DFT results

Formula; Case; Theory; Remark; log10 of the reactive uptake coefficient at 300 °C, excluding site blocking by the layer
reaction Ru(PhEt)(chd)* → Ru(cyclo[CH2CHCHCHCHCH])(PhEt)* + H* on Ru(10-15) precovered with 11.8 H per nm²; 1.69 nm² cell, PhEt: ethylbenzene, chd: 1,3-cyclohexadiene; harmonic transition-state theory on optB88-vdW//rev-vdW-DF2; "the same calculation in rev-vdW-DF2 missed its lab check on clean surfaces' barriers; the barrier may be too low, as DFT didn't follow the whole path; any barrier to entering the layer is left out; may be too fast, as any rise to the separated fragments isn't counted"; 0.0